Simulation summary

BEEF-vdW gives RbLiBr2 (P4/nmm, no. 129) an effective mass of electrons of 0.39 mₑ.